| Formula | Symmetry | Case | Functional | Remark | Calculated smallest direct gap [eV] |
|---|---|---|---|---|---|
| Ga₇PSb₆ | I4̄m2 | - | GGA-PBEsol | doubtful: the gap is so narrow that the bands may be crossed or inverted | 0.018 |
| GaSc₂N₃ | P3m1 | constrained to the In₂GaN₃ lattice | HSE06 | - | 3.167 |
| Pb3GeO8 | R-3 | - | HISS+SOC | - | 1.018 |
| ordered KCl₀.₅Br₀.₅ | R3̄m | - | r²SCAN | - | 5.214 |